Calculated properties

Calculations on GeN₂Ti₃ (R3m) with DFT (r2SCAN) yield a D_calc of 5.82 g cm⁻³, an E_hull (compound itself excluded from the hull) of 34 meV/atom, a cohesive energy of the solid of 6.08 eV atom⁻¹ and a DOS at the Fermi level of 0.40 per eV per atom.
Calculations on Y4ScGe3 (P-31m) with DFT-PBE yield a D_calc of 5.32 g cm⁻³, an E_hull (compound itself excluded from the hull) of -2 meV/atom, a cohesive energy of the solid of 4.85 eV atom⁻¹ and a DOS at the Fermi level of 0.59 per eV per atom.
With r²SCAN, from the optical spectrum, we obtain for In₃Pt₂ (P3̄m1) a free-carrier plasma frequency ωp of 5.40 eV.
Calculations on Cu₂LiTaTe₄ (P4̄2m) with DFT (r2SCAN) yield a heat of formation of -0.48 eV atom⁻¹.